Task: estimate the RPBE on rescaled rev-vdW-DF2 geometries result for Si-terminated C54-TiSi2(111) with one Ti atom 1.0 Å below the surface replaced by Sc (axes a < b < c) (remark: the same calculation in rev-vdW-DF2 missed its lab check on pure metals; the clean surface is partly reconstructed).
Answer: E_f(Sc_Ti) with respect to solid Sc and Ti 0.14 eV and energy change on moving the impurity to this site from an equivalent site 4.7 Å below the surface -0.59 eV

Task: estimate the BEEF-vdW on rescaled rev-vdW-DF2 geometries result for Sb-substituted Ti5Si3(0001) (one Si replaced in the terminating Si/Ti plane) (remark: the same calculation in rev-vdW-DF2 missed its lab check on pure metals).
Answer: substitution energy E_sub with SbH3 gas minus 3/2 H2 as the Sb reservoir and solid Si as the Si reservoir -1.87 eV and energy change on moving the impurity to this site from an equivalent site 5.1 Å below the surface -1.67 eV